DFT results

Within r2SCAN+rVV10, R-3c AlF3(01-12) on R3m InGaZnO4(11-20) is found to have a work of separation of 0.849 J/m², a shortest distance across of 1.79 Å and an interface dipole of 2.30 eV.
Within r2SCAN+rVV10, cubic CoAl(110) on orthorhombic CrB(111) is found to have a work of separation of 4.06 J/m², a shortest distance across of 2.00 Å and a contact potential of -0.110 eV.
F-43m ZnSe(110) on F-43m ZnS(110) was studied in r2SCAN+rVV10, where its work of separation equals 1.25 J/m², its shortest distance across equals 2.31 Å and its interface dipole equals 0.0470 eV.
orthorhombic Sr₃As₄(010) on orthorhombic Ba₃P₄(010) was studied in r2SCAN+rVV10, where its work of separation equals 1.33 J/m², its shortest distance across equals 3.14 Å and its interface dipole equals 0.493 eV.
Within r2SCAN+rVV10, hcp Er(10-11) on tetragonal CdZnTe₂(112) [zincblende (110)] (remark: this method failed a lab check: work of separation) is found to have a work of separation of 1.90 J/m².
P-1 HfZrO4(101) [baddeleyite (-101)] on Fm-3m NaBr(100) was studied in r2SCAN+rVV10, where its work of separation equals 0.658 J/m², its shortest distance across equals 2.21 Å and its interface dipole equals 0.342 eV.
hexagonal WN(0001) on cubic CsPbF₃(100) was studied in r2SCAN+rVV10 (remark: this method failed a lab check: work of separation), where its work of separation equals 1.06 J/m².
Within r2SCAN+rVV10, cubic ScAl₃(111) on trigonal CaMg₂As₂(0001) (remark: this method failed a lab check: work of separation) is found to have a work of separation of 0.987 J/m².
cubic MgTe₂(100) on cubic Rb₂SnCl₆(100) was studied in r2SCAN+rVV10, where its work of separation equals 0.228 J/m², its shortest distance across equals 2.71 Å and its interface dipole equals 1.39 eV.
Within r2SCAN+rVV10, Pm-3m LaPb3(110) on P63mc AlN(11-20) (remark: this method failed a lab check: work of separation) is found to have a work of separation of 0.952 J/m².
hexagonal Nb₂AlC(0001) on cubic TaN(100) was studied in r2SCAN+rVV10, where its work of separation equals 3.80 J/m², its shortest distance across equals 2.08 Å and its contact potential equals 1.80 eV.
P4/nmm TaMoN(001) on Fm-3m BaTe(100) was studied in r2SCAN+rVV10 (remark: this method failed a lab check: work of separation), where its work of separation equals 0.694 J/m².
Within r2SCAN+rVV10, Ba(110) on Ta2C(01−12) (anti-CdI2 structure) is found to have a work of separation of 1.64 J/m², a work of adhesion (at most twice the metal's surface energy) of 0.798 J/m², a contact angle of 0 degrees and a spacing of 2.38 Å.
Within r2SCAN+rVV10, orthorhombic PtGeSe(010) on monoclinic Ga₂O₃(100), fit 2 is found to have a work of separation of 0.430 J/m², a shortest distance across of 2.86 Å and an interface dipole of -0.417 eV.
tetragonal KGa₃(110) on cubic InP(111)B was studied in r2SCAN+rVV10, where its work of separation equals 1.25 J/m², its shortest distance across equals 2.42 Å and its interface dipole equals -1.38 eV.
Fm-3m Al(100) on Fm-3m TiN(100) was studied in r2SCAN+rVV10, where its work of separation equals 1.33 J/m², its shortest distance across equals 2.02 Å and its contact potential equals 1.58 eV.
Within r2SCAN+rVV10, Cmcm ZrSi(001) on P-3m1 Ge2As2Te5(0001) (remark: this method failed a lab check: work of separation) is found to have a work of separation of 1.15 J/m².
Within r2SCAN+rVV10, Pm-3m NbIr3(100) on Fm-3m NbN(100) is found to have a work of separation of 3.75 J/m² and a shortest distance across of 2.18 Å.
Within r2SCAN+rVV10, hexagonal WS₂(0001) on cubic NaBr(100) is found to have a work of separation of 0.227 J/m², a shortest distance across of 3.41 Å and an interface dipole of -0.0608 eV.
Within r2SCAN+rVV10, cubic In₂O₃(100) on tetragonal ZnP₂(001) is found to have a work of separation of 1.06 J/m², a shortest distance across of 1.55 Å and an interface dipole of 1.29 eV.
hexagonal Ta₅N₆(0001) on rhombohedral Sb₂Te₃(0001) was studied in r2SCAN+rVV10 (remark: this method failed a lab check: work of separation), where its work of separation equals 1.59 J/m².
P63/mmc Li3P(10-10) on F-43m CdSe(111)A was studied in r2SCAN+rVV10, where its work of separation equals 1.01 J/m², its shortest distance across equals 2.45 Å and its interface dipole equals -1.45 eV.
Within r2SCAN+rVV10, R-3m YOF(0001) on R-3m NaYS2(0001) is found to have a work of separation of 0.598 J/m², a shortest distance across of 2.50 Å and an interface dipole of 1.55 eV.
Within r2SCAN+rVV10, tetragonal AgInSe₂(110) on antifluorite K₂S(110) is found to have a work of separation of 0.672 J/m², a shortest distance across of 2.42 Å and an interface dipole of 2.12 eV.